Calculated properties

Within r2SCAN, hydrogen interstitial defect in amorphous In-Ga-Zn oxide of metal composition In:Ga:Zn = 5:1:6 (162-atom supercell, sample 1, E_F at the CBM, referenced to ½H2) (remark: a learned potential made the glass; not checked against measurements) is found to have a formation energy E^f[X^q] of the lowest-energy site, q = +1 of -1.42 eV and a lowest formation energy over sites at charge -1, considering only hydride configurations at -1 of 1.10 eV.

a single Cu adatom on Si0.5Ge0.5(100)-(2×1), with one H on each dimer atom (adsorption only, no surface reaction) was studied in HSE06+D3(BJ)//r2SCAN+rVV10 (remark: the same calculation in r2SCAN+rVV10 missed its lab check; an atom lies within the surface), where its adatom adsorption energy vs. free atom, sign chosen so that positive means bound equals 1.65 eV.

H2O2 oxidation of the Ge–Ge linkage of GeH2(GeH3)-GeH3 (a molecular model of germanium) in water (one-step oxidation, [etchant] = 1 M, 3 extra explicit H2O) was studied in PBE0-D3(BJ)/SMD//B3LYP-D4 (remark: this method missed its lab check), where its ΔG(separated reactants → reactant complex) at 25 °C equals 27.0 kJ/mol, its Gibbs energy of the transition state relative to the separated reactants (2 Ge-O bonds form, Ge-Ge breaks, O-O breaks and 4 H transfers, 25 °C) equals 151.7 kJ/mol and its Gibbs free energy of the product complex relative to the separated reactants at 25 °C equals -311.2 kJ/mol.

gaseous PdOCl (name: chlorooxopalladium) was studied in CCSD(T)//ωB97X-D3(BJ) (remark: not checked against measurements), where its vertical ionization potential equals 10.76 eV, its adiabatic ionization energy (AIE) equals 10.73 eV, its vertical electron affinity (VEA) equals 3.34 eV, its electron affinity (adiabatic) equals 3.41 eV and its negative-ion vertical detachment energy equals 3.48 eV.

the aqueous oxidation of the Si-Si bond of SiH-Si at a corner of a ten-atom cage cut from silicon and capped with H, as on a (111) face (a cluster model of silicon) by HO2⁻ (reactants plus 3 explicit H2O, etchant conc. 1 M, multistep oxidative route) was studied in PBE0-D3(BJ)/SMD//B3LYP-D4 (remark: this method missed its lab check; the change with temperature is unreliable), where its log10(k_Eyring/s⁻¹) per bond at 80 °C with 1 mol/L etchant equals 5.4.

Within r2SCAN, Sn migration by the interstitial mechanism in Ti5Si3 (space group P63/mcm) (remark: a structure wasn't relaxed in its final electronic state) is found to have a μ(Sn) at the transition state of 0.0 μB, a V_rel (saddle point) of 26.7 Å3, a closest Sn-Ti contact in the saddle-point configuration of 2.43 Å and a closest Sn-Si contact in the saddle-point configuration of 2.94 Å.

Within r2SCAN+rVV10//rev-vdW-DF2, CH3N(C)CH3 adsorbed on the Al/Ni-terminated NiAl(110) surface (remark: the same calculation in rev-vdW-DF2 missed its lab check) is found to have a formation energy relative to CH4(g), NH3(g) and H2(g) of 3.53 eV.

Within HSE06 ΔSCF on r2SCAN geometries, the H(i)–Al(Hf) pair in monoclinic hafnia (space group P21/c) (charge 0, atom: Al with 6 O at 1.87 to 2.18 Å, part of the defect) (remark: such values missed their lab check, which had only other elements) is found to have a ΔE_B(Al 2p) relative to Al_Hf (q = -1) of 0.24 eV.

Within optB88-vdW//rev-vdW-DF2, cyclo[CH2CH2CH2CH2CH2CH2] adsorbed on Ir(111) (remark: the same calculation in rev-vdW-DF2 missed its lab check) is found to have an E_ads (negative if bound) of -0.79 eV and a formation energy referenced to gas-phase CH4 and H2 of 3.03 eV.

MoCl5 adsorbed on a full inhibitor layer of 1-octanethiol (bound by OctSH + OH* → C8H17S* + H2O; 4.5 per nm²), less one molecule per cell, on amorphous Al2O3 film surface with an areal OH density of 7.2/nm² (1.11 nm² supercell, gas pressure 10 Pa) was studied in transition-state theory on rev-vdW-DF2//r2SCAN+rVV10 (remark: not checked against measurements; one patch of a glass that a learned potential made; the slab has a lower form; with estimated vibrations), where its base-10 logarithm of the equilibrium fractional coverage of the intact adsorbate at 400 °C, without reactions equals -7.7.

gaseous TaCl3(NEtMe) (name: trichloro(ethylmethylamido)tantalum) was studied in PBE0-D3(BJ)//ωB97X-D3(BJ) (remark: not checked against measurements; a ground state's spin is unsure), where its electron affinity (adiabatic) equals 0.98 eV and its negative-ion vertical detachment energy equals 1.57 eV.

an isolated pair of neutral V and Sr atoms (lowest electronic state found, classical scattering by the repulsive part of the potential, by centre-of-mass energy) was studied in scalar-relativistic PBE0 (remark: not checked against measurements), where its cross section for momentum transfer at an energy of 100 eV equals 4.02 Å², its cross section for momentum transfer at an energy of 300 eV equals 2.46 Å², its cross section for momentum transfer at an energy of 1000 eV equals 1.30 Å² and its cross section for momentum transfer at an energy of 3000 eV equals 0.638 Å².

the reaction CH2CO* + O* → CHCO* + OH* on Ru(10-11) was studied in optB88-vdW//rev-vdW-DF2 (remark: the same calculation in rev-vdW-DF2 missed its lab check), where its barrier height from the separately adsorbed reactants equals 1.51 eV.

the reaction RuO2* → RuO* + O* on Ru/Si-terminated CsCl-type RuSi(110) was studied in r2SCAN+rVV10//rev-vdW-DF2 (remark: the same calculation in rev-vdW-DF2 missed its lab check; the barrier may be too low, as DFT didn't follow the whole path; the barrier may be far too high, as the path may not begin at the reactant's lowest pose), where its saddle-point energy with respect to the gaseous reactant equals -4.11 eV.

OH⁻-mediated Si–N bond breaking in the Si(NH2)2(OH)-NHSiH3 cluster model of silicon nitride in water (no further explicit waters, etchant at 1 mol/L, associative path) was studied in ωB97M-V/C-PCM//B3LYP-D4 (remark: this method missed its lab check; the change with temperature is unreliable; with so few waters the separated reactants lie too high, so the etchant seems too reactive; ωB97M-V's Si-N barriers are far below those from measured etch rates), where its log10(k_Eyring/s⁻¹) per bond at 80 °C with 1 mol/L etchant equals 3.7.

Within r2SCAN+rVV10 on rescaled rev-vdW-DF2 geometries, the Si-terminated tetragonal WSi2(112) surface with one Si atom at 2.5 Å depth replaced by Cu (remark: the same calculation in rev-vdW-DF2 missed its lab check on pure metals) is found to have a Cu-for-Si substitution energy vs. solid copper and silicon of 1.27 eV and an energy change on moving the impurity to this site from an equivalent site 4.4 Å below the surface of -0.34 eV.